We ran rMS-RPBEl on CaYB2O6 [R-3, No. 148] (cell parameters taken from BaYB2O6) (remark: doubtful: the average over energy may be far from the value at the Fermi level itself, and can even change the other way) and found that its average DOS within approximately ±0.2 eV of the Fermi level is 0.831 states/eV per atom.
We ran hybrid DFT (HSE06) on yttrium copper nickel phosphide (YCuNiP2) [I-4m2, No. 119] and found that its average DOS within approximately ±0.2 eV of the Fermi level is 0.203 states/eV per atom.
We ran DFT (r2SCAN) on intermetallic VRhZn [P4/nmm, No. 129] ((001) in-plane biaxial strain of -3%) (remark: doubtful: the average over energy may be far from the value at the Fermi level itself, and can even change the other way) and found that its average DOS within approximately ±0.2 eV of the Fermi level is 0.636 states/eV per atom.
When VNi5 [C2/m] is calculated with DFT (LDA), the average DOS within approximately ±0.2 eV of the Fermi level is 1.041 states/eV per atom.
We ran DFT (LDA) on PbSi3CGe3 [Pmm2, No. 25] ((100) in-plane biaxial strain of +3.6%) and found that its average DOS within approximately ±0.2 eV of the Fermi level is 0.056 states/eV per atom, its strain energy is 28.56 meV/atom and its average in-plane stress (σ_xx + σ_yy)/2 (tensile > 0) is 5.984 GPa.
When rutile vanadium dioxide [P42/mnm, No. 136] ((110) in-plane biaxial strain of +0.75%) is calculated with DFT (PBEsol), the average DOS within approximately ±0.2 eV of the Fermi level is 0.507 states/eV per atom, the degree of spin polarisation around E_F is 87.81 %, the maximum spin magnetic moment on a single atom is 0.882 Bohr magnetons, the strain energy is 2.057 meV/atom and the average in-plane stress (σ_xx + σ_yy)/2 (tensile > 0) is 4.451 GPa.
We ran HISS on gold indium tin antimonide (Au2In2SnSb) [P-4m2, No. 115] and found that its average DOS within approximately ±0.2 eV of the Fermi level is 0.329 states/eV per atom.
When intermetallic TiNbVW [F-43m, No. 216] ((001) in-plane biaxial strain of +1.5%) is calculated with hybrid DFT (HSE06), the average DOS within approximately ±0.2 eV of the Fermi level is 1.292 states/eV per atom, the mean Fermi speed is 4.524 10⁵ m/s, the strain energy is 2.885 meV/atom and the average in-plane stress (σ_xx + σ_yy)/2 (tensile > 0) is 2.347 GPa.
When hafnium platinum germanide (HfPtGe) [P63mc, No. 186] is calculated with rev-vdW-DF2, the average DOS within approximately ±0.2 eV of the Fermi level is 0.256 states/eV per atom and the energy relative to the F-43m phase is 100.9 meV/atom.
We ran DFT (PBEsol) on intermetallic LaAu4In [F-43m, No. 216] (cell parameters taken from LaCu4In) and found that its average DOS within approximately ±0.2 eV of the Fermi level is 0.270 states/eV per atom.
We ran hybrid DFT (HSE06) on intermetallic TaRh3 [P63/mmc, No. 194] (cell parameters taken from WRh3) and found that its average DOS within approximately ±0.2 eV of the Fermi level is 0.474 states/eV per atom.
We ran SCAN on Fe4HfSi3 [P4/mmm] (-1% biaxial strain in the (001) plane) (remark: doubtful: the average over energy may be far from the value at the Fermi level itself, and can even change the other way) and found that its average DOS within approximately ±0.2 eV of the Fermi level is 0.256 states/eV per atom.